[OFR2] AlGaCo2Ir2Ti2 [P-4m2, no. 115]: density of states N(E) averaged over approximately E_F ± 0.4 eV = 0.342 states/eV per atom, spin polarization around the Fermi energy = 87.70 %, largest local spin magnetic moment μ_spin = 1.047 μ_B
[DFT (r2SCAN)] Hf3Ge2 [P4/mbm, no. 127], tantalum at the hafnium position (6-fold site), 1 in 18: density of states N(E) averaged over approximately E_F ± 0.4 eV = 0.584 states/eV per atom